DFT results

Compound	System	Theory	Remark	Initial-state Ga 1s binding-energy shift (relative to its element's mean in the defect-free film) [eV]	Initial-state Ga 1s binding-energy shift (relative to the same atom without the defect) [eV]
amorphous InGaZnO4	Ga atom (bonded to 4 O; 3.53 Å from the defect) at an O vacancy holding two H (charge 0; as two H on metals; the missing O was bonded to 2 In and 1 Ga; nearest metals In at 2.0 Å, Ga at 2.0 Å, In at 2.9 Å, Ga at 3.6 Å and Ga at 3.9 Å)	r²SCAN	not checked against measurements; a learned potential made the glass; includes a lasting rearrangement of the glass; with the core hole its sign may differ	0.06	0.51